Computed values

When a carbon–silicon defect pair (C$_{B}$–Si$_{B}$) in hexagonal BN (at the measured lattice, charge 0, C1 symmetry) is calculated with r²SCAN, the defect bond length d_C-N (shortest) is 1.325 Å and the total spin magnetic moment is 0 μ_B.